formula; case; theory; remark; length of the Al–F bond [angstrom]; minimum bond distance r_min(Al–O) [angstrom]; maximum Al–O bond length [angstrom]; Al–O bond length to the adsorbate [angstrom]
F/a-Al2O3 at 7.2 F atoms nm⁻²; "surface Al atom (bonded to F and 3 O, and to O of the adsorbate; 1.5 Å below the adsorbate-free surface's top heavy atom) beside intact adsorbed acetylacetone (enol), coverage 0.90 per nm²"; r2SCAN+rVV10; "one small patch, and a learned potential made the glass; the surface is metastable, as it has a lower form"; 1.81; 1.85; 1.99; 1.81